Computed values

Compound & Case & Theory & Result \\
\hline
surface obtained by adding 4.6 N atoms per nm² to bare Cu(111) & recoil ejection of CuN from the surface, 8.228 eV outward recoil normal to the surface applied to all of CuN including shared ligands, one trajectory, 8 Cu-Cu, 1 Cu-N, 3 N-Cu bonds to the surface, Cu 0.27 Å below the highest atom, A = 0.66 nm², T = 0 K & r2SCAN molecular dynamics & ejection angle from the surface normal as the Cu clears the surface 20 deg; kinetic energy of the outgoing copper atom transverse to the surface normal as it comes free 0.09 eV; slab kinetic energy at the moment of Cu escape 1.12 eV; greatest atomic displacement in the substrate at the instant the recoiling Cu escapes 0.71 Å \\
initially bare Al(110), then modified (added Br: 2.2 per nm²) & recoil ejection of Br from the surface, kick along the outward normal to the Br atom, which has 1 Br-Al bond to the surface and is outermost, 0.90 nm² cell at 0 K, one trajectory after a recoil of 3.346 eV & r2SCAN molecular dynamics & outgoing polar angle θ$_{out}$ of BrAl at the point of escape 13 deg; in-plane centre-of-mass kinetic energy of the BrAl group as it comes free 0.01 eV; kinetic part of the BrAl rovibrational energy at escape 0.69 eV; slab kinetic energy as BrAl clears the surface 0.11 eV; largest substrate-atom displacement u$_{max}$ at the instant the emitted BrAl gets clear 0.19 Å \\